First-principles data

PBE+U run on RbMnHg3F9 (space group P-6c2) finished: net magnetization = 0.00 μB/atom
MACE-MPA-0 (machine-learned potential) run on PdRuGe2 (space group P2_1), under biaxial strain of +2.4% in the (001) plane finished: strain energy E_s = 8.799 meV/atom, average in-plane normal stress (+ tensile, − compressive) = 3.778 GPa